Simulation summary

hexagonal AlBN<sub>2</sub> [P-6m2, no. 187]; BEEF-vdW (remark: doubtful: it relaxed to a cell whose proportions differ from the given one's by over 8%); calculated min. direct gap: 2.677 eV
rhombohedral CsLuCl<sub>2</sub>Br<sub>2</sub> [R3m, no. 160], at 2 GPa; rev-vdW-DF2; calculated min. direct gap: 4.348 eV